1. diffusion of Al atoms along the Σ5 (310) symmetric tilt grain boundary ([001] tilt axis) in bcc Mo: r2SCAN (remark: this method missed its lab check) energy of Al in the substitutional position above its ground-state configuration there 0.00 eV, relative energy of the Al interstitial or interstitialcy, referenced to the most stable Al state there 1.68 eV
2. grain boundary diffusion of Al along the Σ5 (310)[001] symmetric tilt grain boundary in fcc Ir: RPBE (remark: the same calculation in r2SCAN missed its lab check) energy of Al in the substitutional position above its ground-state configuration there 0.00 eV, relative energy of the substitutional Al–vacancy pair on Ir sites, referenced to the most stable Al state there 1.26 eV, relative energy of the Al interstitial or interstitialcy, referenced to the most stable Al state there 0.66 eV